Task: estimate the r²SCAN result for a nanosheet of Hf3Ti2Se8Te2.
Answer: a 3.733 Å, cell parameter along the b axis 16.29 Å and out-of-plane distance between the outermost atoms 3.430 Å